Computed values

We ran r²SCAN on Na3Li12MgV15SiO48 (space group P1) (NSP calculation) and found that its ΔH_f is -2.55 eV per atom.
When ZnP2O6 (space group C2/c) is calculated with HSE, the calculated E_gap is 6.84 eV.
When NpTe3 (space group P21/m) is calculated with r2SCAN+rVV10, the density is 7.63 g cm⁻³, the signed distance to the hull of all other phases (positive above) is 133 meV per atom and the cohesive energy of the solid is 3.93 eV per atom.
We ran r²SCAN on the (10-14) surface plane of O3-NaScO2 and found that its ionisation energy is 5.00 eV.